When Li on Al's site next to Zn on Al's site in wurtzite AlN (space group P63mc) (in its lowest form at each charge) is calculated with HSE06 (remark: the pair may not be bound; not checked against measurements), the relaxation volume (charge -2, Fermi level at the valence band top) is 8.2 Å³, the relaxation volume (charge -2, Fermi level at the conduction band bottom) is -5.8 Å³, the slope of the formation energy with tensile biaxial strain in the (001) plane (charge -2, Fermi level at the valence band top) is -417 meV/%, the slope of the formation energy with tensile strain under uniaxial stress along [100] (charge -2, Fermi level at the valence band top, minimum over orientations) is -150 meV/% and the slope of the formation energy with tensile strain under uniaxial stress along [100] (charge -2, Fermi level at the valence band top, maximum over orientations) is -147 meV/%.
We ran HSEsol on Be on Si's site next to Sc on Si's site in 4H-SiC (space group P63mc) (in its lowest form at each charge) (remark: not checked against measurements) and found that its relaxation volume (charge -1, Fermi level at the valence band top) is 3.1 Å³, its relaxation volume (charge -1, Fermi level at the conduction band bottom) is 2.7 Å³, its slope of the formation energy with tensile biaxial strain in the (001) plane (charge -1, Fermi level at the valence band top) is 11 meV/%, its slope of the formation energy with tensile strain under uniaxial stress along [100] (charge -1, Fermi level at the valence band top, minimum over orientations) is -139 meV/% and its slope of the formation energy with tensile strain under uniaxial stress along [100] (charge -1, Fermi level at the valence band top, maximum over orientations) is 186 meV/%.
When substitutional Sc on the Hf site paired with substitutional Ta on the Hf site in monoclinic hafnium oxide (space group P21/c) (minimum-energy configuration at every charge state) is calculated with HSE06 (remark: not checked against measurements), the relaxation volume (charge +1, Fermi level at the valence band top) is -3.3 Å³ and the relaxation volume (charge +1, Fermi level at the conduction band bottom) is -3.2 Å³.
When substitutional Y on the Al site paired with substitutional Zn on the Al site in α-alumina (space group R-3c) (minimum-energy configuration at every charge state) is calculated with DD-r2SCAN (remark: not checked against measurements), the relaxation volume (charge 0) is 17.8 Å³.
We ran HSE06 on substitutional Mg on the Ga site paired with substitutional O on the As site in zinc-blende gallium arsenide (space group F-43m) (minimum-energy configuration at every charge state) and found that its relaxation volume (charge -2, Fermi level at the valence band top) is -14.2 Å³, its relaxation volume (charge -2, Fermi level at the conduction band bottom) is -52.0 Å³, its slope of the formation energy with tensile biaxial strain in the (001) plane (charge -2, Fermi level at the valence band top, minimum over orientations) is 31 meV/%, its slope of the formation energy with tensile biaxial strain in the (001) plane (charge -2, Fermi level at the valence band top, maximum over orientations) is 159 meV/%, its slope of the formation energy with tensile strain under uniaxial stress along [110] (charge -2, Fermi level at the valence band top, minimum over orientations) is -32 meV/% and its slope of the formation energy with tensile strain under uniaxial stress along [110] (charge -2, Fermi level at the valence band top, maximum over orientations) is 96 meV/%.
When substitutional Mg on the Zr site paired with substitutional Ta on the Zr site in monoclinic zirconia (space group P21/c) (minimum-energy configuration at every charge state) is calculated with DD-r2SCAN (remark: not checked against measurements), the relaxation volume (charge -1, Fermi level at the valence band top) is -2.8 Å³, the relaxation volume (charge -1, Fermi level at the conduction band bottom) is -3.1 Å³, the slope of the formation energy with tensile biaxial strain in the (001) plane (charge -1, Fermi level at the valence band top) is 89 meV/% and the slope of the formation energy with tensile strain under uniaxial stress along [100] (charge -1, Fermi level at the valence band top) is -20 meV/%.
When Mn on Zn's site in zinc-blende ZnS (space group F-43m) (in its lowest form at each charge) is calculated with HSE06 (remark: not checked against measurements), the relaxation volume (charge 0) is 4.7 Å³, the slope of the formation energy with tensile biaxial strain in the (001) plane (charge 0) is -18 meV/% and the slope of the formation energy with tensile strain under uniaxial stress along [110] (charge 0) is -9 meV/%.
We ran HSE06 on C on O's site next to Sc on Hf's site in HfZrO4 (space group Pc) (an ordered alloy, in its lowest form at each charge) (remark: the pair may not be bound; not checked against measurements) and found that its relaxation volume (charge -3, Fermi level at the valence band top) is 10.7 Å³, its relaxation volume (charge -3, Fermi level at the conduction band bottom) is 5.5 Å³, its slope of the formation energy with tensile biaxial strain in the (001) plane (charge -3, Fermi level at the valence band top) is -149 meV/% and its slope of the formation energy with tensile strain under uniaxial stress along [100] (charge -3, Fermi level at the valence band top) is 27 meV/%.
When substitutional Zr on the Ga site paired with an interstitial H atom in monoclinic gallium oxide (minimum-energy configuration at every charge state) is calculated with HSE06 (remark: the pair may not be bound; not checked against measurements), the relaxation volume (charge +2, Fermi level at the valence band top) is 11.6 Å³, the relaxation volume (charge +2, Fermi level at the conduction band bottom) is 26.4 Å³, the slope of the formation energy with tensile biaxial strain in the (001) plane (charge +2, Fermi level at the valence band top) is -181 meV/% and the slope of the formation energy with tensile strain under uniaxial stress along [100] (charge +2, Fermi level at the valence band top) is -36 meV/%.
We ran HSE06 on substitutional F on the O site paired with substitutional Y on the Hf site in hafnium silicate (HfSiO4) (space group I41/amd) (minimum-energy configuration at every charge state) (remark: not checked against measurements) and found that its relaxation volume (charge +1, Fermi level at the valence band top) is 9.9 Å³ and its relaxation volume (charge +1, Fermi level at the conduction band bottom) is 13.9 Å³.
We ran HSE06 on Pt on Si's site next to Sn on Si's site in diamond cubic Si (space group Fd-3m) (in its lowest form at each charge) (remark: the spin is unsure) and found that its relaxation volume (charge 0) is 9.0 Å³, its slope of the formation energy with tensile biaxial strain in the (001) plane (charge 0, minimum over orientations) is -149 meV/%, its slope of the formation energy with tensile biaxial strain in the (001) plane (charge 0, maximum over orientations) is -29 meV/%, its slope of the formation energy with tensile strain under uniaxial stress along [110] (charge 0, minimum over orientations) is -165 meV/% and its slope of the formation energy with tensile strain under uniaxial stress along [110] (charge 0, maximum over orientations) is 25 meV/%.
We ran DD-r2SCAN on substitutional Au on the Ge site in rutile germanium dioxide (minimum-energy configuration at every charge state) (remark: not checked against measurements) and found that its relaxation volume (charge 0) is 9.5 Å³.
When In on the P site in zinc-blende indium phosphide (minimum-energy configuration at every charge state) is calculated with DD-r2SCAN, the relaxation volume (charge +1, Fermi level at the valence band top) is 20.1 Å³, the relaxation volume (charge +1, Fermi level at the conduction band bottom) is 34.2 Å³, the slope of the formation energy with tensile biaxial strain in the (001) plane (charge +1, Fermi level at the valence band top) is -81 meV/% and the slope of the formation energy with tensile strain under uniaxial stress along [110] (charge +1, Fermi level at the valence band top) is -40 meV/%.
We ran HSE06 on C on Si's site next to Ga on Si's site in alpha-quartz SiO2 (space group P3221) (in its lowest form at each charge) (remark: not checked against measurements) and found that its relaxation volume (charge -1, Fermi level at the valence band top) is -21.3 Å³, its relaxation volume (charge -1, Fermi level at the conduction band bottom) is -38.1 Å³, its slope of the formation energy with tensile biaxial strain in the (001) plane (charge -1, Fermi level at the valence band top) is 67 meV/%, its slope of the formation energy with tensile strain under uniaxial stress along [100] (charge -1, Fermi level at the valence band top, minimum over orientations) is -5 meV/% and its slope of the formation energy with tensile strain under uniaxial stress along [100] (charge -1, Fermi level at the valence band top, maximum over orientations) is 65 meV/%.
When Sc on Al's site in rhombohedral LaAlO3 (space group R-3c) (in its lowest form at each charge) is calculated with HSE06 (remark: rough, as the host's stress is far from linear; not checked against measurements), the relaxation volume (charge +1, Fermi level at the valence band top) is 13.4 Å³ and the relaxation volume (charge +1, Fermi level at the conduction band bottom) is 11.9 Å³.
We ran DD-r2SCAN on Ni on Mg's site in MgO (space group Fm-3m) (in its lowest form at each charge) (remark: not checked against measurements) and found that its relaxation volume (charge -1, Fermi level at the valence band top) is 4.2 Å³ and its relaxation volume (charge -1, Fermi level at the conduction band bottom) is -6.2 Å³.
We ran HSE06 on substitutional Sb on the Y site in C-type yttrium oxide (minimum-energy configuration at every charge state) (remark: not checked against measurements) and found that its relaxation volume (charge -2, Fermi level at the valence band top) is 14.6 Å³, its relaxation volume (charge -2, Fermi level at the conduction band bottom) is 5.3 Å³, its slope of the formation energy with tensile biaxial strain in the (001) plane (charge -2, Fermi level at the valence band top, minimum over orientations) is -155 meV/%, its slope of the formation energy with tensile biaxial strain in the (001) plane (charge -2, Fermi level at the valence band top, maximum over orientations) is -121 meV/%, its slope of the formation energy with tensile strain under uniaxial stress along [110] (charge -2, Fermi level at the valence band top, minimum over orientations) is -71 meV/% and its slope of the formation energy with tensile strain under uniaxial stress along [110] (charge -2, Fermi level at the valence band top, maximum over orientations) is -26 meV/%.